DFT results

O vacancy with 2 added Cl near the a-SiO$_{2}$/a-InGaZnO$_{4}$ interface (model 2), at a depth of 0.5 Å in amorphous InGaZnO$_{4}$ from interface 1 by HISS (remark: one site in one model; shallow levels aren't counted; includes a wider rearrangement of the stack) => Fermi-level-independent charge state in the band gap of amorphous InGaZnO$_{4}$ 0.00 e